Simulation summary

crystal, system, functional, remark, D(0 K) [eV]
gas-phase dissociation As(NH2)(OtBu)2⁻ → As(NH2)(OtBu)⁻ + OtBu, -, ωB97M-V//ωB97X-D3(BJ), not checked against measurements; the ion is at best metastable, 2.27
gas-phase dissociation ScCp2(SiH3)⁺ (rearranged) → ScCp(SiH3)⁺ + Cp, -, ωB97M-V//ωB97X-D3(BJ), not checked against measurements, 3.43
the gas-phase dissociation CoCp(CO)(NCMe)⁺ → CoCp(CO)⁺ + MeCN, NCMe: acetonitrile, ωB97M-V//ωB97X-D3(BJ), not checked against measurements; the double hybrid and the other functionals disagree; a ground state's spin is unsure, 2.05
gas-phase dissociation AsMe2(OtBu)⁻ → AsMe(OtBu) + CH3⁻, -, ωB97M-V//ωB97X-D3(BJ), not checked against measurements; the ion is at best metastable, 2.01